rev-vdW-DF2 gives the reaction Ru(hfac)* + O* → Ru* + CF3C(O)2CHC(CF3)O* on Ru(0001) (hfac: hexafluoroacetylacetonate) (remark: this method puts whole depositions too far uphill) a reaction energy (each species adsorbed separately) of 1.07 eV.